Computed values

crystal & case & functional & remark & result \\
\hline
bare copper(111) & reaction Hf(NMe2)4 → C8H23HfN4* + H* (by C-H scission; Hf(NMe2)4 = tetrakis(dimethylamido)hafnium) at a full inhibitor layer of 1,3-diisopropylimidazol-2-ylidene (bound by IiPr → IiPr*; 1.3 per nm²), surface cell area 1.48 nm², p = 10 Pa & transition-state theory on rev-vdW-DF2//r2SCAN+rVV10 & not checked against measurements; with estimated vibrations & activation energy for reaction out of the adsorbed state from the Arrhenius equation at 250 °C 1.45 eV; log10 of the rate constant from the adsorbed state in s⁻¹ at 250 °C -4.1; log10 k$_r$ (reverse reaction, k$_r$ in s⁻¹) at 250 °C 11.2; log10 of the reaction probability at 250 °C -17.3 \\
a-SiO$_2$ (4.1 OH/nm²) & tricarbonyl(trimethylenemethane)ruthenium adsorbed on a full inhibitor layer of 1,3-diisopropylimidazol-2-ylidene (bound by IiPr + H* → C9H17N2*; 0.7 per nm²), 1.45 nm² of surface per supercell & r2SCAN+rVV10 & one patch of a glass that a learned potential made; the slab has a lower form & shortest oxygen–hydrogen distance, from the molecule to the surface 2.38 Å; h(Ru) of the precursor above the uppermost heavy atom of the unperturbed layer 0.3 Å; net QTAIM (Bader) charge of the adsorbed species 0.00 e \\
a-HfO$_2$ (6.7 OH/nm²) & reaction O-[C3H9Si]* + Y(MeCp)3 → O-Y(MeCp)2* + [C3H9Si]MeCp (Y(MeCp)3 = tris(methylcyclopentadienyl)yttrium) at a full inhibitor layer of (dimethylamino)trimethylsilane (bound by SiMe3(NMe2) + H* → SiC3H9* + C2H7N; 2.5 per nm²), less one molecule per cell,, 1.19 nm² of surface per supercell & optB88-vdW//r2SCAN+rVV10 & not checked against measurements; a higher saddle may lie on the way; a spectator ligand has slipped on or left its metal; one patch of a glass that a learned potential made & E$_{TS}$ − E(separated reactants) 2.12 eV; energy barrier with respect to the adsorbed state 3.48 eV \\
bare ruthenium(0001) & reaction Ru(tmm)(CO)3 → Ru(tmm)(CO)3* (between the inhibitors; Ru(tmm)(CO)3 = tricarbonyl(trimethylenemethane)ruthenium) at a full inhibitor layer of acetone (bound by acetone → C3H5O* + ½ H2; 4.4 per nm²), less one molecule per cell,, 1.57 nm² of surface per supercell & r2SCAN+rVV10 & not checked against measurements; the inhibitors move aside, over an unknown barrier & E(adsorbed products) − E(separated reactants) -2.79 eV \\